Computed values

Formula & Space group & Method & Formation enthalpy [eV atom⁻¹] \\
\hline
HgCd2S2Se & R3m & PET-OMAD-S (machine-learned potential) & -0.47 \\
Ag3NbS4 & I-43m & PET-OMAD-S (machine-learned potential) & -0.31 \\